At the hybrid DFT (HSE06) level, Mg4PdHg2 (R-3m) shows a bulk elastic modulus of 56 GPa.
According to MACE-MPA-0 (machine-learned potential), monoclinic Pd₂PtCuCo₂Si₆ (Pm, No. 6) has a bulk elastic modulus of 110 GPa.
According to hybrid DFT (HSE06), tetragonal AlHg₂Cu₅ (I4/mmm, No. 139) has a bulk elastic modulus of 108 GPa.
At the DFT (PBEsol) level, Nb2TiMo (P4/mmm) (on the lattice of Nb2WMo) shows a bulk elastic modulus of 187 GPa.
According to DFT (PBEsol), tetragonal YMg₄Eu₃ (P4/mmm, No. 123) has a bulk elastic modulus of 29 GPa.
According to DFT (PBEsol), orthorhombic Sc₅PTe₄ (Immm, No. 71) has a bulk elastic modulus of 74 GPa.
At the DFT (r2SCAN) level, hexagonal Y₂Mg₂O₅ (P6₃/mmc, No. 194) shows a bulk elastic modulus of 128 GPa.
At the SevenNet-l3i5 (machine-learned potential) level, cubic NbAlPb₂O₆ (Fm-3m, No. 225) (on the lattice of Ba2AlNbO6) shows a bulk elastic modulus of 138 GPa.